Calculated properties

* Ta₅MoTe₄ (#65): DFT (LDA) ρ 11.87 g/cm³, E_compound − E_competing phases 67 meV per atom, density of states at the Fermi energy 0.48 per eV per atom
* RbBa₇Sc₄Nb₄O₂₄ (#215): DFT-PBEsol B0 156 GPa
* CuMg30BSe32 (C2): HSEsol net magnetic moment μ 0.0 μB/atom
* zinc indium sulfide (#91): r2SCAN+rVV10 elastic shear modulus 27 GPa, E 74 GPa
* Th₇Co₄Ge₂Si₇ (#6): DFT (r2SCAN) ΔHf -0.7 eV/atom
* Ra₂CdO₃ (#62): hybrid DFT (HSE06) calculated band-gap energy 2.8 eV
* CuZn₃Zr₄N₈ (#8): DFT (r2SCAN) ρ 6.23 g/cm³, E_compound − E_competing phases 102 meV per atom, cohesive energy (E_coh) 5.34 eV/atom
* In₄TiO₄ (#82): r2SCAN+rVV10 net magnetic moment μ 0.0 μB/atom
* titanium monoxide (#59): DFT (r2SCAN) ΔHf -2.7 eV/atom [lab value: TiO (NaCl type, Fm-3m): formation enthalpy = -517 kJ/mol, or -2.68 eV/atom]
* HfTiCu (#194), (112̄0) surface: DFT (r2SCAN) surface energy σ 1.8 J m-2
* HgPo (F-43m): r2SCAN+rVV10 ΔHf 0.0 eV/atom
* Ba₃Ca₄H₁₂Br₂ (#174): DFT (r2SCAN) ΔHf -0.9 eV/atom